r²SCAN run on La2Cu [I4/mcm, #140] (remark: the magnetic order is undecided) finished: largest atom-resolved magnetic moment = 0.09 μB, saturation magnetic polarisation J_s = 0.06 T, magnitude of the spin polarization at the Fermi level = 13 %, lowest energy among non-FM spin configurations, referenced to FM = 3.5 meV per magnetic atom
r²SCAN run on ZrCoSn [P-62m, #189] finished: largest atom-resolved magnetic moment = 1.33 μB, saturation magnetic polarisation J_s = 0.00 T, magnitude of the spin polarization at the Fermi level = 0.0 %, lowest energy among non-FM spin configurations, referenced to FM = -90 meV per magnetic atom